TASK on r²SCAN geometries run on Pb-doped InGaZnO4 (R3m, 11.1% of In sites substituted, 1.4×10²¹ cm⁻³), crystalline, separate Ga and Zn layers, periodic dopants (q = 0), undoped r2SCAN cell, w/o SOC (remark: not checked against measurements) finished: calculated band gap of the undoped host = 2.671 eV, calculated gap between the doped cell's filled and empty bands (at the sampled k-points) = 0.223 eV
TASK on r²SCAN geometries run on InGaZnO4 (R3m) with Ti on 25% of the Zn sites (3.1×10²¹ cm⁻³), crystal with Ga and Zn in separate layers, periodic array of neutral dopants, at the undoped r2SCAN lattice, site symmetry m, no spin-orbit coupling (remark: not checked against measurements) finished: calculated band gap of the undoped host = 2.669 eV
LAK on r²SCAN geometries run on 4H polytype of SiC (P6₃mc) in which antimony occupies 0.781% of the carbon sites (3.8×10²⁰ dopants per cm³), periodic supercell, dopant charge state q = 0, h site next to 4 Si, undoped r2SCAN cell parameters, site point group 3m, SOC not included (remark: not checked against measurements) finished: calculated band gap of the undoped host = 3.008 eV
LAK on r²SCAN+rVV10 geometries run on HfS2 (P-3m1) with Ta on 2.08% of the Hf sites (3.1×10²⁰ cm⁻³), bulk layered crystal, periodic array of neutral dopants, at the undoped r2SCAN+rVV10 lattice, no spin-orbit coupling (remark: not checked against measurements) finished: calculated band gap of the undoped host = 1.620 eV
HSE06 on r²SCAN geometries run on Zn2SnO4 (P4122) with 6.25% of the Zn sites occupied by Ce (1.5×10²¹ cm⁻³), neutral dopant in a periodic supercell, site coordinated by 4 O, undoped r2SCAN lattice parameters, site symmetry 2, without SOC (remark: not checked against measurements) finished: calculated band gap of the undoped host = 3.226 eV
r²SCAN run on CdSe:In (wurtzite, P63mc) with In_Cd on 6.25% of the Cd sublattice, 1.1×10²¹ cm⁻³, periodic impurity array (q = 0), undoped r2SCAN+rVV10 latt. params., w/o SOC (remark: not checked against measurements) finished: calculated band gap of the undoped host = 1.120 eV
r²SCAN run on heavily bromine-doped SnO2 (P42/mnm) with 1.04% oxygen-site substitution (5.7×10²⁰ cm⁻³), host at its undoped r2SCAN lattice constants, regularly spaced neutral dopants with local mm2 symmetry, without spin-orbit effects (remark: not checked against measurements) finished: calculated band gap of the undoped host = 1.787 eV
TASK on r²SCAN geometries run on SnO2 (P42/mnm) with a substitutional manganese concentration of 1.1×10²¹ cm⁻³ (4.17% of the tin positions), periodically doped with neutral impurities, r2SCAN cell parameters from before doping, excluding SOC (remark: not checked against measurements) finished: calculated band gap of the undoped host = 2.653 eV
TASK on r²SCAN geometries run on Ge-doped InGaZnO4 (R3m, 4% of Zn sites, 4.9×10²⁰ cm⁻³), crystalline, separate Ga and Zn layers, periodic dopants (q = 0), undoped r2SCAN cell, w/o SOC (remark: not checked against measurements) finished: calculated band gap of the undoped host = 2.669 eV
r²SCAN run on CdTe:Li (F-43m, N_Li = 2.3×10²⁰ cm⁻³, 1.56% of Cd sites), periodic impurity array (q = 0), undoped r2SCAN+rVV10 latt. params., w/o SOC (remark: not checked against measurements) finished: calculated band gap of the undoped host = 1.208 eV